RuIr8As23 [Pm] was studied in r²SCAN, where its largest atomic moment equals 0.79 μB, its magnetisation equals 0.00 T and its lead of parallel spins over the best other order equals -2 meV per magnetic atom. Y3Ni [Pnma] was studied in r²SCAN, where its largest atomic moment equals 0.08 μB, its magnetisation equals 0.08 T, its size of the spin polarisation at Fermi level equals 5 % and its lead of parallel spins over the best other order equals 7 meV per magnetic atom. Within r²SCAN, Fe5Ga2Si [P4/mmm] is found to have a largest atomic moment of 2.70 μB, a magnetisation of 0.00 T, a size of the spin polarisation at Fermi level of 0.00 % and a lead of parallel spins over the best other order of -11 meV per magnetic atom. Within r2SCAN+U, Fe3Te3O9(TeO3) [P21/c] is found to have a largest atomic moment of 3.95 μB, a magnetisation of 0.00 T and a lead of parallel spins over the best other order of -48 meV per magnetic atom. Within r2SCAN+rVV10, Zr3Ti2Ga3 [P63/mcm] (remark: the magnetic order is undecided) is found to have a largest atomic moment of 0.58 μB, a magnetisation of 0.14 T, a size of the spin polarisation at Fermi level of 45 % and a lead of parallel spins over the best other order of 1 meV per magnetic atom. Sc5Rh2 [P63/mmc] was studied in r²SCAN, where its largest atomic moment equals 0.26 μB, its magnetisation equals 0.11 T and its size of the spin polarisation at Fermi level equals 20 %. Sr7Cu16ZnO24 [C2] was studied in r2SCAN+U, where its largest atomic moment equals 0.60 μB, its magnetisation equals 0.00 T and its lead of parallel spins over the best other order equals -142.7 meV per magnetic atom. Ca7MgV8O16 [C2/m] was studied in HSE, where its largest atomic moment equals 2.20 μB, its magnetisation equals 0.00 T and its lead of parallel spins over the best other order equals -142 meV per magnetic atom. Within r2SCAN+rVV10, YFeH4 [Cmcm] is found to have a largest atomic moment of 0.83 μB, a magnetisation of 0.24 T and a lead of parallel spins over the best other order of 8 meV per magnetic atom. LiSc2O [R-3m] was studied in r²SCAN, where its largest atomic moment equals 0.29 μB, its magnetisation equals 0.00 T, its size of the spin polarisation at Fermi level equals 0.00 % and its lead of parallel spins over the best other order equals -29 meV per magnetic atom. Within r2SCAN+U+rVV10, CoWTeO6 [P21212] is found to have a largest atomic moment of 2.62 μB, a magnetisation of 0.00 T and a lead of parallel spins over the best other order of -12 meV per magnetic atom. Co4Rh [I4/m] was studied in r²SCAN, where its largest atomic moment equals 2.12 μB, its magnetisation equals 1.77 T, its size of the spin polarisation at Fermi level equals 67 % and its lead of parallel spins over the best other order equals 198 meV per magnetic atom. Within r²SCAN, Ba24Ge7TaO40 [I-4m2] (remark: the magnetic order is undecided) is found to have a largest atomic moment of 0.09 μB, a magnetisation of 0.01 T and a size of the spin polarisation at Fermi level of 94 %. Within r2SCAN+rVV10, YCrB4 [Pbam] is found to have a largest atomic moment of 1.63 μB, a magnetisation of 0.00 T, a size of the spin polarisation at Fermi level of 0.00 % and a lead of parallel spins over the best other order of -219 meV per magnetic atom. Li4V5O10 [P1] was studied in r2SCAN+U, where its largest atomic moment equals 1.50 μB, its magnetisation equals 0.00 T and its lead of parallel spins over the best other order equals -28 meV per magnetic atom. Sr2NiTaO6 [I4/m] was studied in r²SCAN, where its largest atomic moment equals 0.92 μB, its magnetisation equals 0.10 T, its size of the spin polarisation at Fermi level equals 100 % and its lead of parallel spins over the best other order equals 5 meV per magnetic atom. Within r²SCAN, TiMn6Al5 [Immm] is found to have a largest atomic moment of 3.38 μB, a magnetisation of 1.25 T, a size of the spin polarisation at Fermi level of 31 % and a lead of parallel spins over the best other order of 39 meV per magnetic atom. Within r²SCAN, MnFeTi2O6 [P1] is found to have a largest atomic moment of 4.02 μB, a magnetisation of 0.00 T and a lead of parallel spins over the best other order of -21 meV per magnetic atom. CrF3 [R-3c] was studied in r2SCAN+U, where its largest atomic moment equals 2.40 μB, its magnetisation equals 0.00 T and its lead of parallel spins over the best other order equals -7 meV per magnetic atom. Measurements on CrF3 (R-3c) find an ordered moment of 3 μB (rhombohedral VF3 type, for Cr, neutron diffraction). Within r²SCAN, ZrTaRu2 [P4/mmm] (remark: the magnetic order is undecided) is found to have a largest atomic moment of 0.23 μB, a magnetisation of 0.07 T, a size of the spin polarisation at Fermi level of 39 % and a lead of parallel spins over the best other order of 1 meV per magnetic atom. V6GaBi [Pm-3] was studied in r²SCAN, where its largest atomic moment equals 1.37 μB, its magnetisation equals 0.00 T, its size of the spin polarisation at Fermi level equals 0.00 % and its lead of parallel spins over the best other order equals -29 meV per magnetic atom. ScMo [Pm-3m] was studied in r2SCAN+rVV10, where its largest atomic moment equals 1.30 μB, its magnetisation equals 0.00 T, its size of the spin polarisation at Fermi level equals 0.00 % and its lead of parallel spins over the best other order equals -15 meV per magnetic atom. Within r²SCAN, Ni5O6 [C2/m] is found to have a largest atomic moment of 1.56 μB, a magnetisation of 0.00 T and a lead of parallel spins over the best other order of -89 meV per magnetic atom. Within r²SCAN, ScIn [P4/mmm] is found to have a largest atomic moment of 0.40 μB, a magnetisation of 0.00 T, a size of the spin polarisation at Fermi level of 0.00 % and a lead of parallel spins over the best other order of -4 meV per magnetic atom.